DFT results

compound & case & functional & remark & result \\
\hline
low-density non-crystalline InGaZnO$_4$ (mass density 5.53 g/cm³) & O atom (bonded to 2 In and 1 Ga; 2.67 Å from the defect) at an O vacancy holding one H (charge -1; as H on metal; the missing O was bonded to 1 In, 1 Ga and 2 Zn; nearest metals Ga at 1.9 Å, Zn at 2.0 Å, In at 2.2 Å, Zn at 2.7 Å and Ga at 3.5 Å) & r²SCAN & such values missed their lab check; a learned potential made the glass; it may ionize in a larger cell; metals trap two of the electrons, and in HSE06 such forms are almost never as stable as charge +1 & ¹⁷O QCC (C_Q) 4.37 MHz; quadrupole asymmetry parameter η 0.51 \\
amorphous 2:1:1 indium-gallium-zinc oxide & O atom (bonded to 1 In, 1 Ga and 1 Zn; to 2 Ga and 1 Zn without the defect; 1.77 Å from the defect) at an O vacancy (charge +2; the missing O was bonded to 2 In and 2 Ga; nearest metals In at 2.2 Å, In at 2.5 Å, Ga at 2.5 Å, Ga at 2.6 Å and In at 3.0 Å) & LAK on r2SCAN geometries & such values missed their lab check; a learned potential made the glass; includes a lasting rearrangement of the glass & ¹⁷O QCC (C_Q) -4.39 MHz \\
amorphous 4:1:1 indium-gallium-zinc oxide & O atom (bonded to 3 In; to 4 In without the defect; 2.83 Å from the defect) at interstitial H (charge -1; as a hydroxyl; nearest metals In at 2.6 Å, In at 2.6 Å, Zn at 2.7 Å, In at 2.8 Å and In at 2.8 Å) & LAK on r2SCAN geometries & such values missed their lab check; a learned potential made the glass; metals trap two of the electrons, and in HSE06 such forms are almost never as stable as charge +1; the sign means little, as η is near 1 & ¹⁷O QCC (C_Q) 3.42 MHz \\
amorphous 4:2:3 indium-gallium-zinc oxide & O atom (bonded to 3 In; 2.83 Å from the defect) at an O vacancy (charge 0; the missing O was bonded to 4 In; nearest metals In at 2.2 Å, In at 2.2 Å, In at 2.4 Å, In at 2.4 Å and In at 3.1 Å) & HSE06 on r2SCAN geometries & such values missed their lab check; a learned potential made the glass & ¹⁷O QCC (C_Q) 5.37 MHz \\
amorphous indium zinc oxide with an atomic In:Zn ratio of 1:3 & O atom (bonded to 1 In and 3 Zn; to 1 In and 4 Zn without the defect; 3.79 Å from the defect) at interstitial H (charge -1; as a hydroxyl; nearest metals In at 2.4 Å, Zn at 2.5 Å, Zn at 2.6 Å, Zn at 2.8 Å and Zn at 2.9 Å) & r²SCAN & such values missed their lab check; a learned potential made the glass; it may ionize in a larger cell; metals trap two of the electrons, and in HSE06 such forms are almost never as stable as charge +1; includes a lasting rearrangement of the glass & ¹⁷O QCC (C_Q) 1.96 MHz; quadrupole asymmetry parameter η 0.41 \\
amorphous 2:3:1 indium-gallium-zinc oxide & O atom (bonded to 1 In, 2 Ga and 1 Zn at 1.85 to 2.30 Å), defect-free quenched configuration #2 & LAK on r2SCAN geometries & such values missed their lab check; a learned potential made the glass & ¹⁷O QCC (C_Q) -2.35 MHz \\
amorphous gallium zinc oxide with an atomic Ga:Zn ratio of 5:1 & O atom (bonded to 3 Ga at 1.83 to 1.91 Å), defect-free quenched configuration #2 & LAK on r2SCAN geometries & such values missed their lab check; a learned potential made the glass & ¹⁷O QCC (C_Q) 5.31 MHz \\
amorphous indium gallium oxide with an atomic In:Ga ratio of 3:1 & O atom (bonded to 3 In and 1 Ga at 1.87 to 2.56 Å), defect-free quenched configuration #2 & r²SCAN & such values missed their lab check; a learned potential made the glass & ¹⁷O QCC (C_Q) 3.28 MHz; quadrupole asymmetry parameter η 0.31 \\
amorphous indium gallium oxide with an atomic In:Ga ratio of 1:1 & O atom (bonded to 1 In and 2 Ga; 2.73 Å from the defect) at an O vacancy (charge +2; the missing O was bonded to 3 In and 1 Ga; nearest metals Ga at 2.0 Å, In at 2.3 Å, In at 2.5 Å, In at 2.7 Å and In at 3.3 Å) & LAK on r2SCAN geometries & such values missed their lab check; a learned potential made the glass & ¹⁷O QCC (C_Q) 3.85 MHz \\
amorphous 5:1:6 indium-gallium-zinc oxide & O atom (bonded to 1 In and 3 Zn; 3.29 Å from the defect) at interstitial H (charge -1; as a hydroxyl; nearest metals Zn at 2.4 Å, In at 2.6 Å, In at 2.8 Å, In at 2.9 Å and In at 3.1 Å) & HSE06 on r2SCAN geometries & such values missed their lab check; a learned potential made the glass; metals trap two of the electrons, and in HSE06 such forms are almost never as stable as charge +1; includes a lasting rearrangement of the glass & ¹⁷O QCC (C_Q) -1.34 MHz \\
amorphous gallium zinc oxide with an atomic Ga:Zn ratio of 1:1 & O atom (of a hydroxyl; neighbours Ga at 1.83 Å (which has 4 O), Zn at 2.03 Å (4 O); H at 0.997 Å; 1.0 Å from the defect) at interstitial H (charge -1; as a hydroxyl; nearest metals Zn at 2.3 Å, Ga at 2.3 Å, Ga at 2.5 Å, Ga at 3.2 Å and Zn at 3.3 Å) & HSE06 on r2SCAN geometries & such values missed their lab check; a learned potential made the glass; it may ionize in a larger cell; metals trap two of the electrons, and in HSE06 such forms are almost never as stable as charge +1; includes a lasting rearrangement of the glass & ¹⁷O QCC (C_Q) 6.96 MHz; quadrupole asymmetry parameter η 0.38 \\
amorphous 1:1:4 indium-gallium-zinc oxide & O atom (of a hydroxyl; neighbours Zn at 1.98 Å (which has 5 O), Zn at 1.99 Å (4 O); H at 0.973 Å; 0.97 Å from the defect) at interstitial H (charge -1; as a hydroxyl; nearest metals Zn at 2.2 Å, Zn at 2.4 Å, Zn at 2.4 Å, Ga at 2.6 Å and In at 2.9 Å) & LAK on r2SCAN geometries & such values missed their lab check; a learned potential made the glass; it may ionize in a larger cell; metals trap two of the electrons, and in HSE06 such forms are almost never as stable as charge +1 & ¹⁷O QCC (C_Q) -5.89 MHz; quadrupole asymmetry parameter η 0.69 \\